Computed values

PET-OMAD-S (machine-learned potential) gives the Sb_Te defect (site 1 of 2) in trigonal W2SSeTe2 [P3m1] (1 in 8) (remark: doubtful: it includes the strain energy of another functional's geometry) a ΔE_sub of 0.52 eV.
DFT-PBE gives the Li_Bi[0] defect in rhombohedral LiBiSe2 [R-3m] (28-atom cell) an average outward breathing displacement of the defect's nearest neighbours of -0.071 Å and a max. displacement of host atoms of 0.243 Å.
PBE0 predicts that the monoclinic Ag2CeYSe4(100) surface [C2/m] (18.5 Å film) has a maximum site-projected spin moment of 0.992 Bohr magnetons.
DFT-PBE predicts that orthorhombic Ga2NAs [Pmn21] has a volume of 17.0 A^3/atom.
DFT-PBEsol predicts that Zn substituting for Fe in LaFeSi [P4/nmm] (1 in 8) has a ΔE_sub of 0.72 eV.
revPBE gives the La_Ba defect in hexagonal BaScGeH [P-6m2] (1 in 8) (remark: doubtful: it includes the strain energy of another functional's geometry) a ΔE_sub of -0.10 eV.
DFT-PBE predicts that Be2Cd4ZnHgSe8 [Cm] has a formation energy of -0.55 eV per atom.
DFT-PBE predicts that rhombohedral In2GaAlP4 [R3m] has a cell parameter a of 4.051 Å and a cell length c of 39.78 Å.
DFT-PBE predicts that the monoclinic Hg2P3Cl(001) surface [C2/c] (7.5 Å film) (remark: doubtful: it includes the strain energy of another functional's geometry) has a specific surface energy of 0.59 J/m2.
DFT-PBEsol gives the orthorhombic W2MoSi6(001) surface [C222] (13.2 Å film) a WF of 4.33 eV.
DFT-r2SCAN predicts that orthorhombic Nb2VSnO8 [Imm2] has a formation energy of -2.59 eV per atom.
LAK predicts that the W_Mo defect in orthorhombic TaNbMo2Al12 [Pmmm] (1 in 4) (remark: doubtful: it includes the strain energy of another functional's geometry) has a ΔE_sub of 0.56 eV.
DFT-PBEsol gives P substituting for C (next to 6 Nb) in ZrNb3C4 [R-3m] (1 in 16) a density of electronic states g(E) within roughly 0.4 eV on either side of the Fermi level of 0.309 states/eV per atom.
rigid-ion Morse (force field) gives monoclinic ZrSn2SiO8 [Cm] a volume of 27.6 A^3/atom.
DFT-PBEsol gives the tetragonal Cd2MgSe3(100) surface [I-4m2] (10.7 Å film) a calculated band gap Eg of 1.60 eV.
PBE+SOC gives a freestanding sheet of ordered Sn0.5Ge0.5Se2 an ionization energy of 5.82 eV.
DFT (LDA) gives a freestanding sheet of hexagonal hafnium diselenide [P63/mmc] (2 layers) an ionization energy of 6.28 eV.
DFT-HSE06 gives the Zn_Bi defect in a sheet of BiSbSeTe2 (1 in 4) (remark: doubtful) a WF of 5.40 eV.
DFT-r2SCAN predicts that the V_Al[0] defect (site 2 of 3) in monoclinic Al3PAs2 [Cc] (36-atom cell, from the pure elements) (remark: doubtful: it includes the strain energy of another functional's geometry) has a formation energy E_f of 4.94 eV.
r2SCAN+D3(BJ) predicts that a freestanding sheet of CdI2-type magnesium iodide (3 layers) has a CBM depth below vacuum of 2.47 eV.
DFT-PBE predicts that the As_P defect (next to 4 In) in trigonal In2AlP3 [P3m1] (1 in 12) has a ΔE_sub of 0.12 eV.
DFT-PBEsol gives the orthorhombic PtNiSi2(100) surface [Pmn21] (7.0 Å film) a WF of 4.80 eV.
HSE06@PBE predicts that a freestanding sheet of orthorhombic lead bromide [Pnma] (2 layers) has a calculated band gap Eg of 3.48 eV.
DFT-PBEsol predicts that the rhombohedral CoAg(10-10) surface [R-3m] (6.2 Å film) has a net magnetic moment μ of 0.87 Bohr magnetons per atom.